First-principles data

At the r2SCAN level, a GexSi1−xO2 (x = 0.8) gate dielectric on 4H-SiC (remark: a learned potential made the glass) shows a density of the dielectric of 3.312 g/cc and a relative permittivity of the insulating film at optical frequencies of 2.446. According to r2SCAN+rVV10 with HSE06 band edges, a Pm-3m MgPd(110)/F-43m ZnSe(110) Schottky contact (remark: this method failed a lab check: a barrier's change between two metals on one substrate) has an electron Schottky barrier of 0.60 eV and a hole Schottky barrier of 1.75 eV. At the r2SCAN+rVV10 with HSE06 band edges level, monolayer BiOBr/Pb(110) (remark: this method failed a lab check: a barrier's change between two contacts, against spectra) shows a hole Schottky barrier of 3.542 eV. According to r2SCAN+rVV10, In(101) on TeO2(100) (paratellurite structure) has an interface spacing of 1.63 angstrom. At the r2SCAN+rVV10 level, P21/c ZrO2(110) on Fm-3m Ir(100) (remark: this method missed its lab check) shows an out-of-plane static dielectric constant of the film of 21.1. At the r2SCAN level, CuZn on 3C-SiC(001) shows an interfacial energy of 1.66 J m-2. At the r2SCAN level, amorphous Hf0.9Al0.1O1.95 on monolayer WSe2 (remark: a learned potential made the glass; this method failed its lab check) shows a density of the dielectric of 8.418 g/cc and a relative permittivity of the insulating film at optical frequencies of 3.997. At the r2SCAN+rVV10 with HSE06 band edges level, I-42d CuInTe2(001) grown on F-43m GaSb(100), coincidence cell 2 (remark: not checked against measurements) shows a band offset VBM(film) − VBM(substrate) of -0.12 eV and a band offset CBM(film) − CBM(substrate) of 0.09 eV. According to r2SCAN+rVV10 with HSE06 band edges, Fm-3m GeTe(100) grown on F-43m AlAs(110) has a band offset VBM(film) − VBM(substrate) of 0.54 eV and a band offset CBM(film) − CBM(substrate) of -1.15 eV. At the r2SCAN with HSE06 band edges level, a film of In on CdZnTe2(001) (remark: this method failed a lab check: a barrier's change between two contacts on one III–V crystal; this method failed a lab check: a barrier's change between two nitrides or other such compounds on Si or Ge) shows an electron Schottky barrier of 0.53 eV and a hole Schottky barrier of 0.95 eV. According to r2SCAN, Ti3Nb on amorphous Al2O3 (remark: a learned potential made the glass; this method failed a lab check: effective work function on HfO₂) has an effective work function of the metal on the dielectric of 3.753 eV. According to r2SCAN+rVV10 with HSE06 band edges, monolayer SnSe2 stacked on monolayer HfS2 has a band offset CBM(top layer) − CBM(bottom layer) of -0.197 eV.